When the etch step XeF2(g) → F (on 1 Zn) + XeF (on 1 S) (XeF2 breaking its Xe-F bond) on bare ZnS(110) (zinc-blende phase) (surface unit cell of 1.22 nm²) is calculated with r2SCAN+rVV10, the F-Xe separation at the saddle point (bond broken in the reaction) is 2.42 Å and the lower bound on the imaginary frequency of the transition state is 114 cm⁻¹.